Relaxed structures from a DFT study of the step Si-H* + CoCp2 → Si-C5H5* + CoH(C5H5) on Si(100)-(2×1), with one H on each dimer atom

They can include metastable forms, forms that only their symmetry keeps from distorting, and reference structures, such as a clean host or a free molecule. Many lattices were held, and may come from another functional. Learned potentials proposed many of the starting structures, and made any amorphous part.

A slab (5 C, 28 H and 56 Si atoms), relaxed in r2SCAN+rVV10 with the first 32 atoms held:
89
Lattice="10.8715 0 0 0 10.8715 0 0 0 22" pbc="T T F"
H 0.806 0.806 4.755
H 6.239 0.804 4.75
H 1.912 1.912 4.755
H 7.35 1.914 4.75
H 3.524 3.524 4.755
H 8.957 3.522 4.75
H 4.63 4.63 4.755
H 10.068 4.632 4.75
H 0.804 6.239 4.75
H 6.242 6.242 4.755
H 7.348 7.348 4.755
H 1.914 7.35 4.75
H 3.522 8.957 4.75
H 8.959 8.959 4.755
H 4.632 10.068 4.75
H 10.066 10.066 4.755
Si 0 0 5.678
Si 5.436 0 5.678
Si 2.718 2.718 5.678
Si 8.154 2.718 5.678
Si 0 5.436 5.678
Si 5.436 5.436 5.678
Si 2.718 8.154 5.678
Si 8.154 8.154 5.678
Si 4.077 1.359 7.037
Si 9.513 1.359 7.037
Si 1.359 4.077 7.037
Si 6.795 4.077 7.037
Si 4.077 6.795 7.037
Si 9.513 6.795 7.037
Si 1.359 9.513 7.037
Si 6.795 9.513 7.037
Si 8.131 0.024 8.394
Si 5.464 2.693 8.391
Si 10.847 2.739 8.392
Si 8.176 5.408 8.39
Si 2.696 5.46 8.39
Si 0.022 8.136 8.392
Si 5.413 8.178 8.391
Si 2.737 10.85 8.393
Si 1.349 1.354 9.671
Si 4.083 4.077 9.658
Si 6.794 6.79 9.658
Si 9.516 9.519 9.671
Si 6.799 1.361 9.837
Si 9.504 4.065 9.831
Si 1.359 6.799 9.826
Si 4.081 9.519 9.828
Si 10.857 0.011 11.007
Si 2.725 2.714 10.962
Si 5.438 5.435 10.979
Si 8.158 8.144 10.967
Si 5.441 0.002 11.234
Si 10.868 5.428 11.209
Si 2.722 8.162 11.222
Si 8.153 2.71 11.254
Si 1.436 4.001 12.433
Si 9.58 1.287 12.531
Si 3.999 1.44 12.47
Si 6.71 4.151 12.482
Si 4.153 6.729 12.457
Si 9.439 6.852 12.453
Si 6.886 9.431 12.456
Si 1.29 9.589 12.469
Si 2.211 0.512 13.69
Si 0.529 2.235 13.689
Si 4.892 3.254 13.682
Si 3.199 4.951 13.659
Si 7.647 5.943 13.684
Si 5.947 7.648 13.675
Si 10.382 8.627 13.664
Si 8.679 10.321 13.707
H 2.595 0.138 15.085
H 6.205 0.806 15.053
H 0.236 2.686 15.075
H 5.201 2.92 15.1
H 2.811 5.322 15.053
H 8.028 5.58 15.083
H 5.571 8.028 15.071
H 10.747 8.245 15.063
C 7.188 0.865 15.503
C 8.148 10.612 15.539
H 7.753 9.642 15.863
C 7.764 1.947 16.092
H 7.328 2.935 16.174
C 9.307 0.271 16.292
H 10.193 10.568 16.53
C 9.067 1.574 16.591
H 9.743 2.241 17.11

A slab (5 C, 28 H and 56 Si atoms), relaxed in rev-vdW-DF2 with the first 32 atoms held:
89
Lattice="10.8715 0 0 0 10.8715 0 0 0 22" pbc="T T F"
H 0.806 0.806 4.755
H 6.239 0.804 4.75
H 1.912 1.912 4.755
H 7.35 1.914 4.75
H 3.524 3.524 4.755
H 8.957 3.522 4.75
H 4.63 4.63 4.755
H 10.068 4.632 4.75
H 0.804 6.239 4.75
H 6.242 6.242 4.755
H 7.348 7.348 4.755
H 1.914 7.35 4.75
H 3.522 8.957 4.75
H 8.959 8.959 4.755
H 4.632 10.068 4.75
H 10.066 10.066 4.755
Si 0 0 5.678
Si 5.436 0 5.678
Si 2.718 2.718 5.678
Si 8.154 2.718 5.678
Si 0 5.436 5.678
Si 5.436 5.436 5.678
Si 2.718 8.154 5.678
Si 8.154 8.154 5.678
Si 4.077 1.359 7.037
Si 9.513 1.359 7.037
Si 1.359 4.077 7.037
Si 6.795 4.077 7.037
Si 4.077 6.795 7.037
Si 9.513 6.795 7.037
Si 1.359 9.513 7.037
Si 6.795 9.513 7.037
Si 8.132 0.023 8.407
Si 5.464 2.694 8.403
Si 10.847 2.738 8.403
Si 8.176 5.408 8.401
Si 2.696 5.459 8.402
Si 0.022 8.137 8.404
Si 5.413 8.178 8.402
Si 2.735 10.851 8.405
Si 1.348 1.354 9.695
Si 4.084 4.077 9.681
Si 6.794 6.791 9.681
Si 9.516 9.52 9.696
Si 1.359 6.799 9.844
Si 4.081 9.521 9.846
Si 6.799 1.361 9.857
Si 9.501 4.063 9.85
Si 10.854 0.014 11.045
Si 2.726 2.713 10.996
Si 5.438 5.436 11.012
Si 8.159 8.143 11.001
Si 10.866 5.427 11.232
Si 2.721 8.165 11.246
Si 5.441 0.003 11.263
Si 8.151 2.709 11.286
Si 4.002 1.44 12.513
Si 1.432 4.004 12.468
Si 6.71 4.151 12.525
Si 4.15 6.735 12.496
Si 9.441 6.848 12.493
Si 6.885 9.434 12.496
Si 1.294 9.589 12.51
Si 9.576 1.291 12.581
Si 2.215 0.51 13.744
Si 0.529 2.242 13.743
Si 4.888 3.26 13.733
Si 3.189 4.961 13.707
Si 7.651 5.941 13.738
Si 5.944 7.653 13.727
Si 10.389 8.62 13.715
Si 8.678 10.318 13.76
H 2.606 0.129 15.149
H 6.193 0.82 15.105
H 0.237 2.707 15.137
H 2.792 5.337 15.11
H 8.038 5.57 15.146
H 5.562 8.041 15.132
H 10.762 8.23 15.123
H 5.196 2.926 15.164
C 7.183 0.872 15.56
C 8.136 10.609 15.602
H 7.73 9.634 15.927
C 7.77 1.957 16.15
H 7.338 2.956 16.231
C 9.302 0.26 16.359
H 10.189 10.546 16.604
C 9.073 1.574 16.653
H 9.761 2.243 17.17

A slab (5 C, 28 H and 56 Si atoms), relaxed in PBEsol with the first 32 atoms held:
89
Lattice="10.8715 0 0 0 10.8715 0 0 0 22" pbc="T T F"
H 0.806 0.806 4.755
H 6.239 0.804 4.75
H 1.912 1.912 4.755
H 7.35 1.914 4.75
H 3.524 3.524 4.755
H 8.957 3.522 4.75
H 4.63 4.63 4.755
H 10.068 4.632 4.75
H 0.804 6.239 4.75
H 6.242 6.242 4.755
H 7.348 7.348 4.755
H 1.914 7.35 4.75
H 3.522 8.957 4.75
H 8.959 8.959 4.755
H 4.632 10.068 4.75
H 10.066 10.066 4.755
Si 0 0 5.678
Si 5.436 0 5.678
Si 2.718 2.718 5.678
Si 8.154 2.718 5.678
Si 0 5.436 5.678
Si 5.436 5.436 5.678
Si 2.718 8.154 5.678
Si 8.154 8.154 5.678
Si 4.077 1.359 7.037
Si 9.513 1.359 7.037
Si 1.359 4.077 7.037
Si 6.795 4.077 7.037
Si 4.077 6.795 7.037
Si 9.513 6.795 7.037
Si 1.359 9.513 7.037
Si 6.795 9.513 7.037
Si 8.13 0.025 8.393
Si 5.466 2.692 8.39
Si 10.846 2.74 8.391
Si 8.178 5.407 8.39
Si 2.694 5.461 8.39
Si 0.024 8.134 8.392
Si 5.411 8.18 8.39
Si 2.736 10.85 8.394
Si 1.346 1.354 9.673
Si 4.083 4.077 9.655
Si 6.794 6.793 9.657
Si 9.517 9.52 9.669
Si 6.799 1.36 9.836
Si 9.505 4.066 9.831
Si 1.359 6.798 9.826
Si 4.079 9.519 9.828
Si 10.852 0.012 11.012
Si 2.725 2.715 10.963
Si 5.437 5.436 10.976
Si 8.16 8.146 10.968
Si 5.44 0.001 11.23
Si 8.155 2.71 11.249
Si 10.869 5.428 11.209
Si 2.72 8.161 11.221
Si 1.437 4.002 12.434
Si 9.575 1.29 12.535
Si 4 1.437 12.466
Si 6.713 4.151 12.471
Si 4.152 6.729 12.455
Si 9.44 6.853 12.451
Si 6.885 9.435 12.453
Si 1.288 9.588 12.467
Si 2.208 0.513 13.68
Si 0.532 2.23 13.685
Si 4.898 3.253 13.671
Si 3.207 4.945 13.655
Si 7.644 5.944 13.672
Si 5.951 7.645 13.664
Si 10.373 8.635 13.661
Si 8.671 10.327 13.713
H 6.2 0.848 15.043
H 2.592 0.14 15.09
H 0.235 2.668 15.09
H 5.222 2.918 15.103
H 2.824 5.313 15.066
H 8.019 5.58 15.087
H 5.582 8.021 15.078
H 10.743 8.252 15.073
C 7.192 0.881 15.502
C 8.126 10.611 15.548
H 7.709 9.633 15.852
C 7.791 1.957 16.095
H 7.368 2.962 16.173
C 9.296 0.241 16.297
H 10.175 10.512 16.542
C 9.085 1.557 16.595
H 9.786 2.216 17.115
